DFT results

perovskite-phase SrTiO<sub>3</sub> with Ba occupying 3 of the Sr sites in 8 formula units, one quasi-random cell, stress-free, space group Cm, pseudocubic axes a ≤ b ≤ c, single domain at 0 K and fixed strain
functional: r²SCAN+rVV10 with PBEsol's Born charges and ε∞
remark: this method missed its lab check; functionals disagree over twofold along one direction; the cell is polar, so this may be a frozen ferroelectric's response; omits the quantum motion that keeps real SrTiO3 non-polar
average static dielectric constant: 142
ε<sub>s</sub> along a: 144
ε<sub>b</sub>(0): 142
c-axis static κ: 142

tetragonal ZrO<sub>2</sub> (P42/nmc) whose cation sites are 12.5% Al and 6.25% Ge and whose O sites are 3.12% vacant for charge compensation, stress-free, one quasi-random Zr26Al4Ge2O62 cell
functional: DFT-LDA
remark: the same calculation in r2SCAN+rVV10 missed its lab check; the tetragonal cell is distorted, and is tetragonal only on average
orientationally averaged static dielectric constant, clamped cell: 27.1
lowest principal static dielectric constant at constant strain: 21.9
intermediate principal static κ at fixed strain: 26.1
largest eigenvalue of the static dielectric tensor at fixed strain: 33.3

polar orthorhombic ZrO<sub>2</sub> (space group Pca2_1) with 3.12% of the cations replaced by In and 3.12% by Nb, stress-free, one quasi-random Zr30InNbO64 cell
functional: DFT (r2SCAN)
orientationally averaged static dielectric constant, clamped cell: 26.3
long-axis (a) static dielectric constant, strain-clamped: 22.1
ε<sub>22</sub>^S (static): 28.5
static relative permittivity ε<sub>r</sub> along the polar c-axis at constant strain: 28.2

Er-doped, O-deficient tetragonal ZrO<sub>2</sub> (P42/nmc) with Er on 6.25% of cation sites and compensating vacancies on 1.56% of O sites, clamped to the polar phase's (111) plane at 0% biaxial strain, in its own lowest orientation, one quasi-random Zr30Er2O63 cell
functional: DFT (PBEsol)
remark: the same calculation in r2SCAN+rVV10 missed its lab check
orientationally averaged static dielectric constant, clamped cell: 43.0
static κ normal to the film at fixed strain, fourfold axis about 55° off the film normal: 41.3
lowest principal static dielectric constant at constant strain: 22.0
intermediate principal static κ at fixed strain: 53.2
largest eigenvalue of the static dielectric tensor at fixed strain: 54.0

Ba-doped, O-deficient tetragonal Hf<sub>0.5</sub>Zr<sub>0.5</sub>O<sub>2</sub> (P42/nmc) with Ba on 9.38% of cation sites and compensating vacancies on 4.69% of O sites, stress-free, one quasi-random Zr15Hf14Ba3O61 cell
functional: DFT (r2SCAN)
remark: the same calculation in r2SCAN+rVV10 missed its lab check; the tetragonal cell is distorted, and is tetragonal only on average
orientationally averaged static dielectric constant, clamped cell: 33.1
lowest principal static dielectric constant at constant strain: 25.3
intermediate principal static κ at fixed strain: 32.1
largest eigenvalue of the static dielectric tensor at fixed strain: 42.0

Ruddlesden–Popper (RP) compound Ba<sub>3</sub>Hf<sub>2</sub>O<sub>7</sub>, (001) film at 0% biaxial strain, space group I4/mmm, the ideal Ruddlesden-Popper cell's axes a ≤ b, single domain at 0 K and fixed strain
functional: DFT-LDA
remark: not checked against measurements
average static dielectric constant: 34.0
out-of-plane ε(0): 22.4
ε<sub>s</sub> along a: 39.8
ε<sub>b</sub>(0): 39.8
c-axis static κ: 22.4

Sr-doped, O-deficient tetragonal ZrO<sub>2</sub> (P42/nmc) with Sr on 3.12% of cation sites and compensating vacancies on 1.56% of O sites, clamped to the polar phase's (111) plane at +2% biaxial strain, in its own lowest orientation, one quasi-random Zr31SrO63 cell
functional: DFT (r2SCAN)
remark: the same calculation in r2SCAN+rVV10 missed its lab check; the tetragonal cell is distorted, and is tetragonal only on average
orientationally averaged static dielectric constant, clamped cell: 32.3
static κ normal to the film at fixed strain, fourfold axis about 55° off the film normal: 29.6
lowest principal static dielectric constant at constant strain: 22.2
intermediate principal static κ at fixed strain: 33.9
largest eigenvalue of the static dielectric tensor at fixed strain: 40.7

tetragonal (P42/nmc) ZrO2 with uncompensated vacancies on 1.56% of the O sites, clamped to the polar phase's (001) plane at 0% biaxial strain, in its own lowest orientation, Zr32O63 cell
functional: DFT-LDA
remark: the same calculation in r2SCAN+rVV10 missed its lab check
orientationally averaged static dielectric constant, clamped cell: 46.1
clamped static out-of-plane κ for a fourfold axis lying in the film plane: 59.4
lowest principal static dielectric constant at constant strain: 19.6
intermediate principal static κ at fixed strain: 59.0
largest eigenvalue of the static dielectric tensor at fixed strain: 59.8

polar orthorhombic (Pca21) HfO2 with La on 6.25% of the cation sites and Ta on 6.25% of the cation sites, (001) film at +2% biaxial strain, one quasi-random Hf28La2Ta2O64 cell
functional: DFT (r2SCAN)
remark: not checked against measurements
orientationally averaged static dielectric constant, clamped cell: 28.1
ε<sub>⊥</sub> (static, normal to the film plane, fixed strain): 28.8
one third of the trace of the optical dielectric tensor: 4.72
long-axis (a) static dielectric constant, strain-clamped: 21.5
ε<sub>22</sub>^S (static): 34.0
static relative permittivity ε<sub>r</sub> along the polar c-axis at constant strain: 28.8

In-doped polar orthorhombic ZrO<sub>2</sub> (Pca2₁) with In on 6.25% of cation sites and charge-compensating vacancies on 1.56% of O sites, stress-free, one quasi-random Zr30In2O63 cell
functional: r²SCAN+rVV10
orientationally averaged static dielectric constant, clamped cell: 24.6
long-axis (a) static dielectric constant, strain-clamped: 20.8
ε<sub>22</sub>^S (static): 25.8
static relative permittivity ε<sub>r</sub> along the polar c-axis at constant strain: 27.3

polar orthorhombic (Pca21) Hf0.5Zr0.5O2 with Al on 12.5% of the cation sites and Ta on 12.5% of the cation sites, stress-free, one quasi-random Hf12Zr12Al4Ta4O64 cell
functional: DFT (PBEsol)
orientationally averaged static dielectric constant, clamped cell: 26.0
long-axis (a) static dielectric constant, strain-clamped: 20.2
ε<sub>22</sub>^S (static): 28.7
static relative permittivity ε<sub>r</sub> along the polar c-axis at constant strain: 29.0

tetragonal (P42/nmc) Hf<sub>0.5</sub>Zr<sub>0.5</sub>O<sub>2</sub> co-doped with 12.5 at.% Lu and 12.5 at.% Nb (cation basis), stress-free, one quasi-random Hf12Zr12Lu4Nb4O64 cell
functional: DFT-LDA
remark: the same calculation in r2SCAN+rVV10 missed its lab check
orientationally averaged static dielectric constant, clamped cell: 37.9
lowest principal static dielectric constant at constant strain: 23.3
intermediate principal static κ at fixed strain: 40.3
largest eigenvalue of the static dielectric tensor at fixed strain: 50.0

polar orthorhombic (Pca21) Hf0.5Zr0.5O2 with Ca on 6.25% of the cation sites and Nb on 12.5% of the cation sites, stress-free, one quasi-random Hf13Zr13Nb4Ca2O64 cell
functional: DFT (r2SCAN)
orientationally averaged static dielectric constant, clamped cell: 26.7
long-axis (a) static dielectric constant, strain-clamped: 22.6
ε<sub>22</sub>^S (static): 29.5
static relative permittivity ε<sub>r</sub> along the polar c-axis at constant strain: 28.0

t-ZrO<sub>2</sub> (space group P42/nmc) with 12.5% Ge placed in adjacent cation planes in turn, the planes perpendicular to b of the polar phase, stress-free, Zr28Ge4O64 cell
functional: DFT (PBEsol)
remark: the same calculation in r2SCAN+rVV10 missed its lab check
orientationally averaged static dielectric constant, clamped cell: 31.3
lowest principal static dielectric constant at constant strain: 24.6
intermediate principal static κ at fixed strain: 32.4
largest eigenvalue of the static dielectric tensor at fixed strain: 37.0

tetragonal (P42/nmc) ZrO2 with Al on 3.12% of the cation sites, Ga on 3.12% of the cation sites and compensating vacancies on 1.56% of the O sites, stress-free, one quasi-random Zr30AlGaO63 cell
functional: hybrid DFT (HSE06)
remark: the same calculation in r2SCAN+rVV10 missed its lab check
orientationally averaged static dielectric constant, clamped cell: 45.5
lowest principal static dielectric constant at constant strain: 19.1
intermediate principal static κ at fixed strain: 47.6
largest eigenvalue of the static dielectric tensor at fixed strain: 69.9

P21/c ZrO<sub>2</sub> with 3.12% of the cations replaced by Mg and 6.25% by Nb, stress-free, one quasi-random Zr29Nb2MgO64 cell
functional: DFT-LDA
orientationally averaged static dielectric constant, clamped cell: 20.3
lowest principal static dielectric constant at constant strain: 16.4
intermediate principal static κ at fixed strain: 21.2
largest eigenvalue of the static dielectric tensor at fixed strain: 23.2